Within harmonic transition-state theory on r2SCAN+rVV10//rev-vdW-DF2, the reaction RhCl(CO)2* → RhCl(CO)* + CO* on Si-terminated MnP-type RhSi(011) (axes b < a < c) precovered with 12.6 Si per nm² (1.58 nm² cell) (remark: the same calculation in rev-vdW-DF2 missed its lab check on clean surfaces' barriers; the search may have missed a lower arrangement of the layer; only an estimate, as no saddle converged; may be too fast, as any rise to the separated fragments isn't counted) is found to have a base-10 logarithm of the reactive sticking coefficient at 300 °C of 0.0.

Within r2SCAN+rVV10 on rev-vdW-DF2 geometries, an ordered monolayer of the thiol C4H10S (R-SH → RS* + ½ H2, R = butyl) on Re(0001) (clean surface) (3.81 molecules/nm², 1 per cell) (remark: not checked against measurements) is found to have a grafting energy per molecule from the vapour onto the ungrafted surface (favourable when negative) of -2.47 eV and a bare-substrate work function of 5.18 eV.

The reaction Si-O + NH3 → Si-NH2 + H-O of one molecule with one Si-O bond in compacted SiO2 glass (attack at the Si of one SiO4 unit, 1.61 Å bond taken as typical, leaving O shared by 2 Si with a bridging angle of 148°) was studied in PBE0-D3(BJ) on r2SCAN+rVV10 geometries (remark: barely checked against measurements; the glass is a bond-switching model; probably about 0.2 eV too low, to judge by coupled cluster on molecules; a higher saddle may lie on the way), where its TS energy (relative to the isolated molecule and bare glass) equals 2.42 eV and its reaction barrier measured from the molecule's most stable state beside the bond equals 2.53 eV.

The W_{Ga} defect in indium gallium zinc oxide (space group R3m, rhombohedral) (ordered host, 1×10²⁰ defects per cm³ in charge state +3, excluding free-carrier scattering) was studied in PBEsol (partly with r2SCAN force constants) + T-matrix and Boltzmann transport (remark: the same calculation in r2SCAN missed its lab check on dopants that give free carriers; the defect's scattering is probably a little low; the real, disordered material conducts heat much less well), where its average inverse relaxation time for phonon-defect scattering at 2 THz equals 38 ns⁻¹.

Within HSE06 ΔSCF on r2SCAN+rVV10 geometries, a C atom (in C4H12NSi; bonded to 2 H, N and C; one of 2 alike) of the adsorbed product of the step Si-H* + SiH2(NEt2)2 → Si-SiH2(NEt2)* + HNEt2 on H/Si0.5Ge0.5(100)-(2×1) with two H per dimer, one on each atom (areal coverage of 0.82 per square nanometer) (remark: its lab check passed, but had no case like this; one random arrangement of the alloy; the product may have lower forms) is found to have a binding energy Eb of the carbon 1s level with respect to the vacuum level of the surface without adsorbates (calibrated to one measured line) of 290.50 eV.

One Kr atom in organosilicate glass (SiCOH) with CH3/Si = 1 (Si22C22O33H66 model) (energetically preferred site in one glass model, centered 2.41 Å from the nearest atom of the unperturbed network, closest approach Kr–H at 2.82 Å) was studied in r2SCAN on r2SCAN+rVV10 geometries (remark: not checked against measurements; the glass is a bond-switching model), where its solution energy E_sol (gas-phase reference, negative = bound) equals 0.06 eV.

Within DFT-r2SCAN, vanadium at the coincidence-lattice interface of rhodium (111) with the aluminum-terminated (0001) face of α-phase Al2O3 (A = 0.75 nm² per solute, coincidence lattice of 3:1 surface meshes, azimuthal rotation 30°, Al2O3 strained by -2.2% and -2.2%) (remark: not checked against measurements; an idealized interface, with no sites tried inside the Al2O3; the cell's two interfaces act on each other across the thin layer; the host has moments that may be an artifact) is found to have a fracture-surface segregation energy of a solute in Rh, from a bulk substitutional site to the Rh fracture surface, negative if bound of -0.42 eV.

Within DFT-PBEsol, an individual Cr atom on the (111) surface of Pd is found to have a minimum adatom–Pd distance in the ground-state adsorption geometry of 2.43 Å, a zad − z_top(clean) at the lowest-energy site of 1.80 Å, a Bader charge at the most stable site of 0.77 e, a magnitude of the adatom's Hirshfeld magnetic moment (spin only) at the lowest-energy site of 3.78 Bohr magnetons and an energy in the hcp hollow less that in the fcc hollow of 0.007 eV.

Fe on Ga's site with added H near the interface of amorphous SiO2 on amorphous InGaZnO4 (model 2) (4.1 Å into the amorphous InGaZnO4 from interface 1) was studied in DFT-HSE06 (remark: one site in one model; includes a wider rearrangement of the stack; an unsure charge correction; not checked against measurements), where its energy to release H to an interstitial site 5.0 Å into amorphous InGaZnO4, Fermi level at the VBM of amorphous InGaZnO4 equals -0.37 eV.

Li_{Al}-Hf_{Al} in wurtzite aluminum nitride (space group P6_3mc, hexagonal) (lowest-energy structure taken separately for each charge) was studied in DFT-HSE06 (remark: not checked against measurements), where its (0/+) charge transition level above the VBM equals 0.70 eV, its pressure coefficient of ε(+1/0) − EV equals -4 meV/GPa and its pressure coefficient of EC − ε(+1/0) equals 48 meV/GPa.

Within ωB97M-V//ωB97X-D3(BJ), the product complex of the gas-phase ligand exchange TaCl5 + In(CH3)3 → Ta(CH3)Cl4 + In(CH3)2Cl (singlet) (remark: not checked against measurements) is found to have a relative enthalpy at 298 K (vs. separated reactants) of -120.7 kJ/mol.

Within DFT-r2SCAN, a Ga atom (bonded to 4 O; 3.66 Å from the defect) at an O vacancy (charge +2; the missing O was bonded to 3 Ga; nearest metals Ga at 2.7 Å, Ga at 2.7 Å, Ga at 3.3 Å, Zn at 3.3 Å and Ga at 3.3 Å) in amorphous Ga-Zn oxide (Ga:Zn = 2:1) (remark: such values missed their lab check; a learned potential made the glass; the sign means little, as η is near 1) is found to have a ⁷¹Ga C_Q of -14.4 MHz and a ηQ of 0.94.

Within HSE06 on r2SCAN geometries, a Zn atom (bonded to 4 O; to 5 O without the defect; 2.30 Å from the defect) at an O vacancy (charge +2; the missing O was bonded to 1 In, 1 Ga and 2 Zn; nearest metals Ga at 1.9 Å, Zn at 2.3 Å, Zn at 2.3 Å, In at 2.8 Å and Zn at 3.4 Å) in amorphous In-Ga-Zn oxide (In:Ga:Zn = 1:3:2) (remark: such values missed their lab check; a learned potential made the glass; the sign means little, as η is near 1) is found to have a zinc-67 quadrupolar coupling C_Q of -26.2 MHz.

the elementary step SiClN(C(CH3)(NCH3))(CH3)* → Cl* + SiN(C(CH3)(NCH3))(CH3)* on Ni/Si-terminated NiSi(010), axis setting b < a < c was studied in harmonic transition-state theory on r2SCAN+rVV10//rev-vdW-DF2 (remark: the same calculation in rev-vdW-DF2 missed its lab check on barriers), where its decadic logarithm of the forward rate coefficient in s⁻¹ at 200 °C equals 7.6, its decadic logarithm of the forward rate coefficient in s⁻¹ at 300 °C equals 8.6, its decadic logarithm of the forward rate coefficient in s⁻¹ at 400 °C equals 9.3 and its log10(k_rev/s⁻¹) at 300 °C, per site at unit coverages equals 6.8.

A C atom (bonded to H, 2 C and Co; one of 5 alike) of intact adsorbed CoCp(CO)2 on bare MgO(100) (coverage 0.71 per nm²) was studied in PBEsol ΔSCF on r2SCAN+rVV10 geometries (remark: not checked against measurements; less sure, as electrons probably drifted into a level that the hole pulls down), where its core-level C 1s binding-energy shift (relative to C bonded to H, 2 C and Co in gaseous CoCp(CO)2) equals -0.43 eV.

The Os_{N} defect in diniobium nitride (space group P-31m, trigonal) (lowest-energy inequivalent site, rich limits bounded by the elemental phases or spontaneous vacancy formation, competing compounds not considered) was studied in PBEsol on r2SCAN geometries (remark: not checked against measurements), where its defect formation energy of dissolved Os, Nb-rich chemical potentials, bulk Os reference equals 4.66 eV and its defect formation energy of dissolved Os, N-rich chemical potentials, bulk Os reference equals 7.87 eV.